Simulation summary

crystal, space group, system, functional, remark, result, measured
PbTe2, I4/mcm, +6.75% shear strain between [110] and [001], DFT (LDA), without LO-TO splitting, highest-frequency Γ mode without LO–TO splitting 165 cm-1, -
LiAg3TiSe2S2, Cmm2, -, PBEsol+U, -, static k value 16.0, -
Ge7C, Cm, -, vdW-DF3-opt1, -, density of electronic states g(E) within roughly 0.2 eV on either side of the Fermi level 0.073 states/eV per atom, -
CaPb2SnTe4, P4/mmm, -, hybrid DFT (HSE06), -, effective mass of electrons 0.14 m_0, -
Mo3VSi4, Pmmm, -, hybrid DFT (HSE06), -, density of electronic states g(E) within roughly 0.2 eV on either side of the Fermi level 0.521 states/eV per atom, -
PtRhAl2, I-4m2, -, hybrid DFT (HSE06), -, calculated E_g 0.00 eV, -
Ba4CaTe5, I4/mmm, -, r2SCAN+SOC, -, volume 42.0 A^3/atom, -
La3Zn2Ga, P4/mmm, -0.75% biaxial strain in the (100) plane, AM05, -, calculated E_g 0.00 eV, -
CuSnO2, P6_3/mmc, -, LDA+SOC, -, net spin moment 0.28 μB/atom, -
Mn2Ru4Al3In3, I4/mmm, -, DFT (PBEsol), -, incompressibility 157 GPa, -
Hf2GaC, R-3m, -0.75% uniaxial strain along [11-20], SevenNet-l3i5 (machine-learned potential), -, wavenumber of the lowest-lying optical phonon at the Brillouin zone centre (negative if imaginary) 102.5 cm-1, -
Hg2Zn2Se3Te, R3m, -, DFT (r2SCAN), -, volume 27.6 A^3/atom, -
Mg3ZnSeTe3, Cm, +0.75% biaxial strain in the (100) plane, hybrid DFT (HSE06), -, unit-cell parameter a 14.62 angstrom; cell parameter along the b axis 4.455 angstrom; c-axis lattice parameter 7.722 angstrom; ρ 4.022 g/cm³; average nearest-neighbour interatomic distance 2.652 angstrom; minimum distance from Se to its nearest neighbors 2.535 angstrom, -
Ag2HgSiS4, I-42m, -, DFT (PBEsol), -, Debye temperature Θ_D from the average sound velocity 218.5 K, -
TiCo2Ga, Fm-3m, "+4.5% biaxial strain in the (001) plane, other dimensions held", DFT (PBEsol), without LO-TO splitting, highest-frequency Γ mode without LO–TO splitting 247 cm-1, -
IrGe, P6_3/mmc, -, WC, -, calculated E_g 0.00 eV, "IrGe (phase not stated): band gap = 0 eV (a metal, no gap)"